Simulation summary

1. pristine (010) facet of Pnma NiSi (smallest lattice constant b), I atom (bonded to 2 Ni of the surface) of reacted HfI4 (split into HfI2 (on Ni and Si), I (on Ni) and I (on Si)), areal coverage of 0.89 per square nanometer: RPBE ΔSCF on r2SCAN+rVV10 geometries (remark: not checked against measurements; the thin slab distorts; the surface is metastable, as it has a lower form; other products may be lower) core-level I 3d5/2 binding-energy shift (relative to I bonded to Hf in gaseous HfI4, after adding the adsorbate-free surface's work function) -2.71 eV
2. fluorinated m-HfO₂(1̄11) slab with 18.3 F atoms per nm² of surface, I atom (bonded to Hf; one of 3 alike) of intact adsorbed HfI4, areal coverage of 0.76 per square nanometer: HSE06 ΔSCF on r2SCAN+rVV10 geometries (remark: not checked against measurements; the surface is metastable, as it has a lower form; at best metastable, as a reacted form is lower; a bond of the surface opens) core-level I 3d5/2 binding-energy shift (relative to I bonded to Hf in gaseous HfI4) -1.14 eV
3. a-SiO₂ (4.1 OH/nm²), I atom (in a molecule with no bond to the surface; bonded to Si; one of 4 alike) of intact adsorbed SiI4, areal coverage of 0.69 per square nanometer: HSE06 ΔSCF on r2SCAN+rVV10 geometries (remark: not checked against measurements; one small patch, and a learned potential made the glass; the surface is metastable, as it has a lower form) core-level I 3d5/2 binding-energy shift (relative to I bonded to Si in gaseous SiI4) -0.67 eV
4. hydroxyl-terminated α-Al₂O₃(0001) at a bridging OH coverage of 15.3 nm⁻², I atom (bonded to Al; accepting 2 H bonds from O; one of 3 alike) of intact adsorbed AlI3, areal coverage of 0.73 per square nanometer: HSE06 ΔSCF on r2SCAN+rVV10 geometries (remark: not checked against measurements) core-level I 3d5/2 binding-energy shift (relative to I bonded to Al in gaseous AlI3) -3.87 eV
5. a-Si₂N₂O carrying 1.7 NH₂, 3.4 OH and 3.4 NH groups per square nanometre, I atom (bonded to Hf; accepting an H bond from N; one of 3 alike) of intact adsorbed HfI4, areal coverage of 0.85 per square nanometer: HSE06 ΔSCF on r2SCAN+rVV10 geometries (remark: not checked against measurements; one small patch, and a learned potential made the glass; the surface is metastable, as it has a lower form; a bond of the surface opens) core-level I 3d5/2 binding-energy shift (relative to I bonded to Hf in gaseous HfI4) -2.55 eV